First-principles data

Q: What does hybrid DFT (HSE06) give for an O vacancy (charge +1; the missing O was bonded to 1 In and 3 Zn; nearest metals Zn at 2.0 Å, In at 2.0 Å, Zn at 2.3 Å, Zn at 2.4 Å and Zn at 3.6 Å) in amorphous In-Zn oxide (In:Zn = 1:5) (remark: not checked against measurements; a learned potential made the glass)?
A: The relative energy E_rel (zero at the mean of the two neighboring charge states, positive for a never-stable form) is 1.30 eV.

Q: What does hybrid DFT (HSE06) give for an O vacancy (charge +1; the missing O was bonded to 2 Ga and 1 Zn; nearest metals Ga at 1.6 Å, Zn at 1.7 Å, Ga at 2.1 Å, Zn at 3.6 Å and Zn at 3.6 Å) in a-InGaZnO4 cooled at a rate of 3 × 10¹² K/s (remark: not checked against measurements; a learned potential made the glass)?
A: The relative energy E_rel (zero at the mean of the two neighboring charge states, positive for a never-stable form) is 1.19 eV.

Q: What does hybrid DFT (HSE06) give for an O vacancy (charge +1; the missing O was bonded to 2 Ga and 1 Zn; nearest metals Ga at 1.9 Å, Zn at 1.9 Å, Ga at 1.9 Å, Ga at 3.1 Å and Ga at 3.3 Å) in non-crystalline In–Ga–Zn oxide with [In]:[Ga]:[Zn] = 1:2:1 (remark: not checked against measurements; a learned potential made the glass; the structure isn't a minimum in HSE06)?
A: The relative energy E_rel (zero at the mean of the two neighboring charge states, positive for a never-stable form) is 1.55 eV.

Task: estimate the hybrid DFT (HSE06) result for an O vacancy (charge +1; the missing O was bonded to 1 In, 1 Ga and 2 Zn; nearest metals Zn at 1.8 Å, Zn at 2.1 Å, In at 2.1 Å, Ga at 2.4 Å and Zn at 3.5 Å) in amorphous In-Ga-Zn oxide (In:Ga:Zn = 1:1:2) (remark: not checked against measurements; a learned potential made the glass; it may ionize in a larger cell).
Answer: relative energy E_rel (zero at the mean of the two neighboring charge states, positive for a never-stable form) 0.91 eV

Task: estimate the hybrid DFT (HSE06) result for an O vacancy (charge +1; the missing O was bonded to 1 In, 1 Ga and 1 Zn; nearest metals Ga at 1.7 Å, Zn at 2.0 Å, In at 2.5 Å, Ga at 3.1 Å and In at 3.4 Å) in non-crystalline In–Ga–Zn oxide with [In]:[Ga]:[Zn] = 1:3:2 (remark: not checked against measurements; a learned potential made the glass).
Answer: relative energy E_rel (zero at the mean of the two neighboring charge states, positive for a never-stable form) 0.81 eV

Q: What does hybrid DFT (HSE06) give for an O vacancy (charge +1; the missing O was bonded to 3 In and 1 Zn; nearest metals In at 2.1 Å, Zn at 2.2 Å, In at 2.3 Å, In at 2.5 Å and Ga at 3.3 Å) in non-crystalline In–Ga–Zn oxide with [In]:[Ga]:[Zn] = 2:1:1 (remark: not checked against measurements; a learned potential made the glass; it may ionize in a larger cell)?
A: The relative energy E_rel (zero at the mean of the two neighboring charge states, positive for a never-stable form) is 1.05 eV.

Q: What does hybrid DFT (HSE06) give for an O vacancy (charge +1; the missing O was bonded to 2 Ga and 2 Zn; nearest metals Ga at 1.7 Å, Zn at 2.4 Å, Zn at 2.7 Å, Ga at 2.9 Å and Zn at 3.3 Å) in amorphous gallium-zinc oxide (1:2 Ga:Zn) (remark: not checked against measurements; a learned potential made the glass; it may ionize in a larger cell)?
A: The relative energy E_rel (zero at the mean of the two neighboring charge states, positive for a never-stable form) is 0.10 eV.

Q: What does hybrid DFT (HSE06) give for an O vacancy (charge +1; the missing O was bonded to 3 Zn; nearest metals Zn at 1.7 Å, Zn at 1.8 Å, Zn at 2.1 Å, Zn at 2.9 Å and Zn at 3.2 Å) in amorphous indium-zinc oxide (1:2 In:Zn) (remark: not checked against measurements; a learned potential made the glass; it may ionize in a larger cell)?
A: The relative energy E_rel (zero at the mean of the two neighboring charge states, positive for a never-stable form) is 0.26 eV.

Q: What does hybrid DFT (HSE06) give for an O vacancy holding one H (charge 0; as H on metal; the missing O was bonded to 4 Zn; nearest metals Zn at 1.7 Å, Zn at 2.1 Å, Zn at 2.2 Å, Zn at 2.7 Å and Ga at 3.2 Å) in amorphous gallium-zinc oxide (1:5 Ga:Zn) (remark: not checked against measurements; a learned potential made the glass; it may ionize in a larger cell)?
A: The relative energy E_rel (zero at the mean of the two neighboring charge states, positive for a never-stable form) is 0.13 eV.

Task: estimate the hybrid DFT (HSE06) result for an O vacancy holding one H (charge 0; as H on metal; the missing O was bonded to 4 Zn; nearest metals Zn at 1.5 Å, Zn at 2.3 Å, Zn at 2.9 Å, Zn at 3.1 Å and Zn at 3.2 Å) in non-crystalline In–Ga–Zn oxide with [In]:[Ga]:[Zn] = 1:1:4 (remark: not checked against measurements; a learned potential made the glass; it may ionize in a larger cell).
Answer: relative energy E_rel (zero at the mean of the two neighboring charge states, positive for a never-stable form) 0.71 eV